DFT results

With DFT (PBE), we obtain for InAlSb2 (R3m) (-2% uniaxial strain along [0001]) a mean lateral strain ε_lat of 0.451 %.

With DFT (PBEsol), we obtain for WC-type molybdenum mononitride (ε_[1-100] = +1%, uniaxial) a mean lateral strain ε_lat of -0.216 %.